DFT results

According to r2SCAN, ordered Ti₁₀Sn₀.₅Ge₀.₅S₁₈ [P3m1] has a formation enthalpy of -1.48 eV per atom. According to r2SCAN, RaGeO3 [P63/mmc] has a formation enthalpy of -2.34 eV per atom. According to r2SCAN, Ti₃Al₂₅ [R3̄m] has a formation enthalpy of -0.16 eV per atom. At the r2SCAN level, LuZrN₂ [P4/nmm] shows a formation enthalpy of -2.00 eV per atom. According to r2SCAN, HfAs₂O₇ [P2₁2₁2₁] has a formation enthalpy of -2.04 eV per atom. At the r2SCAN level, RuSbS [P2₁/c] shows a formation enthalpy of -0.54 eV per atom. According to r2SCAN, GeB₃₁CN₃₁ [R3m] has a formation enthalpy of -1.20 eV per atom. At the r2SCAN level, YHfB₄ [P6/mmm] shows a formation enthalpy of -0.86 eV per atom. According to HSE06, Li2ZnSiTe4 [I-4] has a formation enthalpy of -0.65 eV per atom. According to r2SCAN, Dy₁₆O₂₃(O₂) [P1] has a formation enthalpy of -3.80 eV per atom. According to r2SCAN, Nb₇Ge₂C₆ [R3̄m] has a formation enthalpy of -0.55 eV per atom. At the r2SCAN level, Co₃OsIr₂ [P6̄2m] shows a formation enthalpy of 0.07 eV per atom. At the r2SCAN+U level, Mg₅Cr₇O₁₆ [C222₁] shows a formation enthalpy of -2.62 eV per atom. At the r2SCAN level, ThMgAl₄₄Si₁₄ [P2] shows a formation enthalpy of 0.13 eV per atom. According to r2SCAN, TmHfN2 [Fd-3m] has a formation enthalpy of -2.07 eV per atom. At the r2SCAN level, MAX-phase Mo₂GaC shows a formation enthalpy of -0.13 eV per atom.